GGA-PBEsol predicts that CaF2-type nickel disilicide ((110) biaxial strain, ε_∥ = +2.25%, ε_⊥ = 0) (remark: without LO-TO splitting) has a top optical phonon of 314 cm⁻¹.